Calculated properties

[DFT-r2SCAN] Fe2Ge, (10-10) film, about 11 Å thick, with Co for the outermost Fe: DOS near E_F (about ±0.2 eV) = 0.603 states/eV per atom, spin polarisation near the Fermi level = -48.07 %, largest local spin magnetic moment μ_spin = 2.808 μ_B